First-principles data

Stillinger-Weber (force field) run on Cd4STe3 (Pmm2) finished: G_VRH = 22.86 GPa, Young's modulus (Voigt–Reuss–Hill average) = 58.85 GPa, maximum zone-centre vibrational frequency of the computational cell = 346.2 cm^-1, Voigt-Reuss-Hill Poisson ratio ν_VRH = 0.287, vL (polycrystal) = 3.664 km/s, shear sound speed (polycrystalline) = 2.002 km/s
DFT-PBEsol run on Bi4SeS5 (P2_1/m) finished: G_VRH = 18.23 GPa, Young's modulus (Voigt–Reuss–Hill average) = 47.08 GPa, maximum zone-centre vibrational frequency of the computational cell = 279.8 cm^-1, energy of mixing ΔE_mix (reference states: Bi2Se3 and Bi2S3, both in space group Pnma) = 1.027 meV/atom, Voigt-Reuss-Hill Poisson ratio ν_VRH = 0.291, vL (polycrystal) = 2.930 km/s
MACE-MPA-0 (machine-learned potential) run on InBP2 (P3m1) finished: G_VRH = 23.44 GPa, Young's modulus (Voigt–Reuss–Hill average) = 63.31 GPa, elastic constant C11 = 84.00 GPa, elastic constant C12 = 40.85 GPa, elastic constant C13 = 69.54 GPa, elastic constant C33 = 181.7 GPa
PET-OMat-S (machine-learned potential) run on Mg2HgZn2Te5 (R3m) finished: G_VRH = 15.03 GPa, Young's modulus (Voigt–Reuss–Hill average) = 39.65 GPa, elastic constant C11 = 59.19 GPa, elastic constant C12 = 25.84 GPa, elastic constant C13 = 22.61 GPa, elastic constant C33 = 68.09 GPa
PET-OMat-S+D3(BJ) (machine-learned potential) run on Al2Ga2ScInN6 (Cm) finished: G_VRH = 80.56 GPa, Young's modulus (Voigt–Reuss–Hill average) = 207.8 GPa, maximum zone-centre vibrational frequency of the computational cell = 712.0 cm^-1, energy of mixing ΔE_mix (reference states: InGa3Al2N6 and InSc3Al2N6, both in space group Cm) = 12.21 meV/atom, Voigt-Reuss-Hill Poisson ratio ν_VRH = 0.290, vL (polycrystal) = 7.403 km/s
GFN1-xTB (tight binding) run on gamma-CuI (F-43m) finished: G_VRH = 17.00 GPa, Young's modulus (Voigt–Reuss–Hill average) = 46.10 GPa, elastic constant C11 = 66.58 GPa, elastic constant C12 = 46.51 GPa, elastic constant C44 = 24.20 GPa [measured: C11 = 45.1 GPa (sphalerite), C12 = 30.7 GPa (sphalerite), C44 = 18.2 GPa (sphalerite)]
DFT-PBEsol run on AlIn4As2Sb3 (Cm) (remark: doubtful) finished: G_VRH = 23.92 GPa, Young's modulus (Voigt–Reuss–Hill average) = 61.76 GPa, Voigt-Reuss-Hill Poisson ratio ν_VRH = 0.291, Vickers hardness predicted by an empirical model = 3.611 GPa, vL (polycrystal) = 3.882 km/s, shear sound speed (polycrystalline) = 2.106 km/s
PET-OMAD-S (machine-learned potential) run on Ta3Ti2C5 (C2/m) finished: G_VRH = 164.7 GPa, Young's modulus (Voigt–Reuss–Hill average) = 411.1 GPa, Voigt-Reuss-Hill Poisson ratio ν_VRH = 0.248
SevenNet-0 (machine-learned potential) run on zinc hafnium tin oxide (Zn2HfSnO6) (R3) finished: G_VRH = 68.65 GPa, Young's modulus (Voigt–Reuss–Hill average) = 181.8 GPa, elastic constant C11 = 285.9 GPa, elastic constant C12 = 144.5 GPa, elastic constant C13 = 119.0 GPa, elastic constant C33 = 232.1 GPa
DFT-PBE run on Ga4PAs2Sb (Cm) (remark: doubtful) finished: G_VRH = 38.14 GPa, Young's modulus (Voigt–Reuss–Hill average) = 93.98 GPa, Voigt-Reuss-Hill Poisson ratio ν_VRH = 0.232, Vickers hardness predicted by an empirical model = 5.759 GPa, vL (polycrystal) = 4.707 km/s, shear sound speed (polycrystalline) = 2.780 km/s
SevenNet-0 (machine-learned potential) run on FeCoNi intermetallic (I4mm) (remark: doubtful: it relaxed to a cell whose proportions differ from the given one's by over 8%) finished: G_VRH = 43.09 GPa, Young's modulus (Voigt–Reuss–Hill average) = 103.2 GPa, elastic constant C11 = 116.7 GPa, elastic constant C12 = -4.56 GPa, elastic constant C13 = 50.80 GPa, elastic constant C33 = 97.35 GPa [measured: FeCoNi (fcc, Fm-3m): shear modulus = 62.1 GPa, Young's modulus = 162.3 GPa (tensile test)]
PET-OMAD-S (machine-learned potential) run on TaWMo2 (Fm-3m) finished: G_VRH = 93.85 GPa, Young's modulus (Voigt–Reuss–Hill average) = 250.5 GPa, elastic constant C11 = 412.8 GPa, elastic constant C12 = 172.6 GPa, elastic constant C44 = 79.52 GPa
MACE-MPA-0 (machine-learned potential) run on Co4HfZrSi3Ge (Amm2) finished: G_VRH = 91.26 GPa, Young's modulus (Voigt–Reuss–Hill average) = 234.4 GPa, maximum zone-centre vibrational frequency of the computational cell = 445.9 cm^-1, energy of mixing ΔE_mix (reference states: Co4HfZrSi4 and Co4HfZrGe4, both in space group Cmmm) = 0.411 meV/atom
PET-OMat-S (machine-learned potential) run on Zr4CN3 (C2/m) finished: G_VRH = 142.0 GPa, Young's modulus (Voigt–Reuss–Hill average) = 353.9 GPa, Voigt-Reuss-Hill Poisson ratio ν_VRH = 0.246, vL (polycrystal) = 7.748 km/s, shear sound speed (polycrystalline) = 4.495 km/s, Debye temperature (elastic) = 642.1 K
SevenNet-0 (machine-learned potential) run on TiAl3O6 (R3) finished: G_VRH = 94.22 GPa, Young's modulus (Voigt–Reuss–Hill average) = 244.0 GPa, maximum zone-centre vibrational frequency of the computational cell = 662.3 cm^-1, energy of mixing ΔE_mix (reference states: Al2O3 and Ti2O3, both in space group R-3c) = 70.55 meV/atom
PET-MAD-S 1.6+D3(BJ) (machine-learned potential) run on In2BiSbTe6 (Cm) finished: G_VRH = 13.20 GPa, Young's modulus (Voigt–Reuss–Hill average) = 34.82 GPa, Voigt-Reuss-Hill Poisson ratio ν_VRH = 0.319
DFT (r2SCAN) run on L12 Cu3Al finished: G_VRH = 52.53 GPa, Young's modulus (Voigt–Reuss–Hill average) = 141.3 GPa, alloy formation energy referenced to the Fm-3m phases of aluminum and copper = -184.3 meV/atom, Voigt-Reuss-Hill Poisson ratio ν_VRH = 0.344, vL (polycrystal) = 5.441 km/s, shear sound speed (polycrystalline) = 2.650 km/s [measured: Cu3Al (bcc, Im-3m): Young's modulus = 81.4 GPa (polycrystal, 873 K)]
DFT-PBEsol run on Cd2TeS (P-4m2) finished: G_VRH = 14.89 GPa, Young's modulus (Voigt–Reuss–Hill average) = 40.65 GPa, energy of mixing ΔE_mix (reference states: CdTe and CdS, both in space group F-43m) = 37.28 meV/atom, Voigt-Reuss-Hill Poisson ratio ν_VRH = 0.364, vL (polycrystal) = 3.578 km/s, shear sound speed (polycrystalline) = 1.652 km/s
PET-OMAD-S (machine-learned potential) run on magnesium mercury zinc sulfide (MgHgZn3S5) (R3m) finished: G_VRH = 24.36 GPa, Young's modulus (Voigt–Reuss–Hill average) = 65.11 GPa, elastic constant C11 = 102.7 GPa, elastic constant C12 = 47.48 GPa, elastic constant C13 = 44.24 GPa, elastic constant C33 = 121.5 GPa
PET-MAD-S 1.6 (machine-learned potential) run on GaIn4P2Sb3 (Cm) finished: G_VRH = 25.56 GPa, Young's modulus (Voigt–Reuss–Hill average) = 65.64 GPa, maximum zone-centre vibrational frequency of the computational cell = 315.3 cm^-1, energy of mixing ΔE_mix (reference states: In5P2Sb3 and Ga5P2Sb3, both in space group Imm2) = 20.18 meV/atom, Voigt-Reuss-Hill Poisson ratio ν_VRH = 0.284, Vickers hardness predicted by an empirical model = 3.860 GPa
Stillinger-Weber (force field) run on Zn2HgSeTe2 (P3m1) finished: G_VRH = 19.39 GPa, Young's modulus (Voigt–Reuss–Hill average) = 51.96 GPa, elastic constant C11 = 77.90 GPa, elastic constant C12 = 40.62 GPa, elastic constant C13 = 40.21 GPa, elastic constant C33 = 90.86 GPa
PET-OMAD-S (machine-learned potential) run on HgNa2SI (P4/mmm) finished: G_VRH = 10.37 GPa, Young's modulus (Voigt–Reuss–Hill average) = 26.97 GPa, maximum zone-centre vibrational frequency of the computational cell = 292.2 cm^-1
SevenNet-l3i5 (machine-learned potential) run on tantalum vanadium hydride (TaVH) (Cm) finished: G_VRH = 53.33 GPa, Young's modulus (Voigt–Reuss–Hill average) = 145.2 GPa
PET-MAD-S 1.6 (machine-learned potential) run on TlLi3Te2Se (P4/mmm) finished: G_VRH = 14.91 GPa, Young's modulus (Voigt–Reuss–Hill average) = 38.34 GPa, maximum zone-centre vibrational frequency of the computational cell = 293.9 cm^-1, Voigt-Reuss-Hill Poisson ratio ν_VRH = 0.286, vL (polycrystal) = 3.283 km/s, shear sound speed (polycrystalline) = 1.798 km/s
MACE-MPA-0 (machine-learned potential) run on Hf2Ni2Al (P4/mbm) finished: G_VRH = 54.74 GPa, Young's modulus (Voigt–Reuss–Hill average) = 145.2 GPa, elastic constant C11 = 180.7 GPa, elastic constant C12 = 111.9 GPa, elastic constant C13 = 115.8 GPa, elastic constant C33 = 211.2 GPa
PET-OMat-S+D3(BJ) (machine-learned potential) run on cadmium mercury telluride (Cd2Hg3Te5) (R3m) finished: G_VRH = 12.53 GPa, Young's modulus (Voigt–Reuss–Hill average) = 34.02 GPa, elastic constant C11 = 61.29 GPa, elastic constant C12 = 31.55 GPa, elastic constant C13 = 27.20 GPa, elastic constant C33 = 65.15 GPa
PET-OMat-S (machine-learned potential) run on RhCuAg2 (Cmmm) finished: G_VRH = 41.98 GPa, Young's modulus (Voigt–Reuss–Hill average) = 113.6 GPa, maximum zone-centre vibrational frequency of the computational cell = 222.4 cm^-1, energy of mixing ΔE_mix (reference states: RhCu3 and RhAg3, both in space group Cmmm) = 76.94 meV/atom, Voigt-Reuss-Hill Poisson ratio ν_VRH = 0.353, vL (polycrystal) = 4.228 km/s
RPBE run on In3P2As (Imm2) finished: G_VRH = 27.95 GPa, Young's modulus (Voigt–Reuss–Hill average) = 70.48 GPa, Voigt-Reuss-Hill Poisson ratio ν_VRH = 0.261, Vickers hardness predicted by an empirical model = 4.220 GPa, vL (polycrystal) = 4.316 km/s, shear sound speed (polycrystalline) = 2.454 km/s
PET-MAD-S 1.6 (machine-learned potential) run on K2Na2Pb2PN3 (Fmm2) finished: G_VRH = 12.23 GPa, Young's modulus (Voigt–Reuss–Hill average) = 32.68 GPa, maximum zone-centre vibrational frequency of the computational cell = 434.8 cm^-1, energy of mixing ΔE_mix (reference states: KNaPbN2 and KNaPbP2, both in space group P-4m2) = 24.29 meV/atom
PET-MAD-S 1.6 (machine-learned potential) run on titanium vanadium tungsten nitride (TiVWN3) (Amm2) finished: G_VRH = 234.4 GPa, Young's modulus (Voigt–Reuss–Hill average) = 560.2 GPa
SevenNet-0 (machine-learned potential) run on Cd4Se3S (P-43m) finished: G_VRH = 13.83 GPa, Young's modulus (Voigt–Reuss–Hill average) = 37.74 GPa, energy of mixing ΔE_mix (reference states: CdS and CdSe, both in space group F-43m) = 1.961 meV/atom
EAM (force field) run on Ti2CuAl (Pmmm) (remark: doubtful: it relaxed to a cell whose proportions differ from the given one's by over 8%) finished: G_VRH = 33.41 GPa, Young's modulus (Voigt–Reuss–Hill average) = 90.33 GPa, Voigt-Reuss-Hill Poisson ratio ν_VRH = 0.352, vL (polycrystal) = 5.510 km/s, shear sound speed (polycrystalline) = 2.634 km/s, Debye temperature (elastic) = 349.6 K